First-principles data

[HSE06] 4H-ZnS [P63mc], Sc substituting for Zn (site 2 of 2), 1 in 16 (remark: doubtful): total spin magnetic moment of the cell = 0.500 μ_B, max. atomic spin moment ms = 0.271 μ_B